r²SCAN gives Co3Ni3Sn4TeS3 (Cm) (-2.4% uniaxial strain along [010]) an electronic DOS in a window of about ±0.4 eV centered on the Fermi energy of 0.590 states/eV per atom.